Simulation summary

GGA-PBEsol predicts that In3GaAl3P7 (R3m) (-2% biaxial strain in the (0001) plane) has a CBM effective mass of 0.35 mₑ.
PET-OMat-S (machine-learned potential) gives Sb6WO12 (R-3, No. 148) (remark: without LO-TO splitting) a highest Γ-point phonon frequency of 805 cm^-1.
SCAN predicts that ZrPdAuPb (F-43m) has a D(E) averaged from about 0.2 eV below to about 0.2 eV above EF of 0.369 states/eV per atom and an avg. Fermi velocity vF of 7.600 10⁵ m/s.
WC predicts that SrScAgTe3 (C2/m, No. 12) (remark: doubtful: the gap is so narrow that the bands may be inverted) has a CBM effective mass of 0.42 mₑ.